First-principles data

Within r2SCAN, a Si vacancy with added 4 H near the interface of SiO2 on Si0.75Ge0.25(110) strained to Si (2.9 Å into the Si0.75Ge0.25 from interface 1) (remark: one site in one model; not checked against measurements) is found to have a binding energy relative to 4 atomic H (positive if bound), EF = E_VBM + Eg of Si0.75Ge0.25 of 10.76 eV.